First-principles data

DFT-PBEsol predicts that SrPtSn [P-62m] has a calculated Eg of 0.00 eV.
DFT (r2SCAN) predicts that MgZnSn2As4 [I-4] has a total magnetic moment per atom of 0.00 μB/atom.